Calculated properties

## tetragonal Co9NbTa2 (P4/mmm, tetragonal), -1.5% uniaxial strain along [110]
DFT (PBE) results
volume: 11.9 Å³/atom